Calculated properties

| formula | space group | system | lab value | theory | remark | result |
|---|---|---|---|---|---|---|
| GeBi2S4 | R-3m | - | - | r²SCAN+rVV10 | - | lowest optical phonon at the zone centre (negative if imaginary) -52.01 cm⁻¹ |
| MoSiV | Ima2 | on the lattice of TiMoSi | - | HSE06 hybrid DFT | - | calculated band gap 0.00 eV |
| A-type O3Y2 | - | - | O3Y2 (Ia-3): band gap = 5.6 eV (approximate) | HSE06 hybrid DFT | - | calculated band gap 5.75 eV |
| S3SeSn6Te2 | C2/m | - | - | DFT-LDA | doubtful: it includes the strain energy of another functional's geometry | energy of formation -0.47 eV/atom |
| In5Al3As8 | R3m | on the lattice of In5Al3P8 | - | HSEsol+SOC | - | calculated band gap 1.15 eV |
| Al3Cu2Mo3 | P3m1 | - | - | r2SCAN meta-GGA | - | volume 15.3 Å³/atom |
| LaO2 | C2/m | - | - | GGA-PBEsol | - | lattice constant a 6.747 Å; lattice constant b 4.094 Å; lattice constant c 6.606 Å; density 6.278 g/cm³; mean distance to the nearest neighbour 2.085 Å; β of the conventional cell 97.68 ° |
| Ir4PdPt3 | I4/mmm | on the lattice of Co4PdPt3 | - | GGA-PBEsol | - | calculated band gap 0.00 eV |
| L12 Pt3Ti | - | - | - | BEEF-vdW | without LO-TO splitting | top optical phonon 162 cm-1 |
| S2SnSr | P21/m | - | - | GGA-PBEsol | - | energy of formation -1.32 eV/atom |
| Mo4TaTi | Cmmm | - | - | r2SCAN meta-GGA | - | volume 16.0 Å³/atom |
| Al2As5BGa2 | R3m | +0.5% biaxial strain in the (10-10) plane | - | r2SCAN meta-GGA | - | lattice constant c 48.20 Å; density 4.533 g/cm³; mean distance to the nearest neighbour 2.338 Å; shortest distance from As to its first shell of neighbours 2.069 Å; longest distance from As to its first shell of neighbours 2.478 Å; strain normal to the (10-10) plane -0.303 % |
| Mg4ScSr | F-43m | - | - | BEEF-vdW | - | lowest optical phonon at the zone centre (negative if imaginary) 98.57 cm⁻¹ |
| W3Mo | Pm-3n | - | - | MS2 | doubtful | density of states within about 0.2 eV of the Fermi level 0.409 states/eV per atom |
| InB2AlP4 | Pm | - | - | r2SCAN meta-GGA | - | energy of formation -0.11 eV/atom |
| Te3Ti | P21/m | - | - | r²SCAN+D3(BJ) | - | volume 27.1 Å³/atom |
| Ge2Pt3SnTi3 | I-4m2 | - | - | r2SCAN meta-GGA | doubtful | static permittivity 23.2 |
| CaN2Si | I-42d | - | - | PET-MAD-S 1.6 (machine-learned potential) | - | elastic constant C44 110.9 GPa; Poisson's ratio (Hill average) 0.281; longitudinal speed of sound in a polycrystal 8.502 km/s; transverse speed of sound in a polycrystal 4.692 km/s; elastic Debye temperature 679.5 K |
| Ag2Bi2O2SSe | P4mm | - | - | BEEF-vdW | - | mean electron mass 0.21 m_e |
| Na2PtIBr5 | P1 | - | - | rVV10 | doubtful | mean electron mass 1.59 m_e |
| AuGaY | P63/mmc | - | - | GGA-PBEsol | - | calculated band gap 0.00 eV |
| HgY | Pm-3m | - | - | PET-OMAD-S (machine-learned potential) | - | bulk modulus 67 GPa |
| SrSnP2O8 | C2/m | - | - | GGA-PBEsol | - | lowest optical phonon at the zone centre (negative if imaginary) -37.62 cm⁻¹; mean electronic relative permittivity 2.987; long-wavelength refractive index (mean over directions) 1.728 |
| CGaHf2 | R-3m | +1.5% uniaxial strain along [11-20], other dimensions held | - | r2SCAN meta-GGA | - | density of states within about 0.2 eV of the Fermi level 0.262 states/eV per atom; mean Fermi velocity 6.888 10⁵ m/s; energy relative to the unstrained cell 3.453 meV/atom; uniaxial stress, positive in tension 4.514 GPa |
| Ca2CdI6 | C2/m | - | - | r²SCAN+D3(BJ) | - | volume 39.1 Å³/atom |
| Fe5W3 | P4/mmm | - | - | DFT-LDA | - | calculated band gap 0.00 eV |
| Bi3Rb3SSe3Te2 | Cm | - | - | r2SCAN meta-GGA | - | energy of formation -0.83 eV/atom |
| InGa3Sb4 | I-42m | - | - | PET-OMAD-S+D3(BJ) (machine-learned potential) | - | bulk modulus 50 GPa |
| In3Li | I4/mmm | - | - | r2SCAN meta-GGA | without LO-TO splitting | top optical phonon 223 cm-1 |
| Al4NbTi | F-43m | on the lattice of LuNbAl4 | - | HSE06 hybrid DFT | - | lowest optical phonon at the zone centre (negative if imaginary) 91.39 cm⁻¹ |
| YPt6B2 | P6/mmm | on the lattice of CaPt6B2 | - | MS2 | - | density of states within about 0.2 eV of the Fermi level 0.288 states/eV per atom |
| Au2Mn | I4/mmm | - | - | HSE06 hybrid DFT | - | lowest optical phonon at the zone centre (negative if imaginary) 97.77 cm⁻¹ |